Computed values

AmGe(PO4)2 (space group C2/m, no. 12); DFT-r2SCAN; effective hole mass parallel to b 19 m_0
NaAsO3NH3 (space group P63, no. 173); DFT-r2SCAN; m_h* (ab plane) 19 m_0; hole effective mass along c 35 m_0